First-principles data

Compound & Case & Method & Remark & Result \\
\hline
the aqueous cleavage of the Si-N bond of Si(SiH3)(NH2)2-NHSiH3 (a cluster model of silicon-rich nitride) by HF with H3O⁺ & 3 further explicit waters, etchant at 1 mol/L, its parts already together, associative path & ωB97M-V/SMD//B3LYP-D4 & this method missed its lab check & Gibbs energy of the reactant complex relative to the separated reactants (25 °C) -21.7 kJ/mol; Gibbs energy of the first intermediate relative to the separated reactants (adduct, 25 °C) -99.4 kJ/mol; Gibbs energy of the second transition state relative to the separated reactants (Si-O forms, 25 °C) -72.2 kJ/mol; Gibbs energy of the second intermediate relative to the separated reactants (adduct, 25 °C) -79.4 kJ/mol; Gibbs energy of the third intermediate relative to the separated reactants (adduct, 25 °C) -66.7 kJ/mol; Gibbs energy of the fourth transition state relative to the separated reactants (2 H transfers, 25 °C) -64.0 kJ/mol \\
tin-doped HfO$_2$, monoclinic P21/c polymorph, 12.5% cation-site doping & stress-free, Hf$_{28}$Sn$_4$O$_{64}$ SQS supercell, one configuration & LDA & not checked against measurements & shortest edge of the pseudocubic cell 5.051 Å; middle edge of the pseudocubic cell 5.134 Å; longest edge of the pseudocubic cell 5.227 Å \\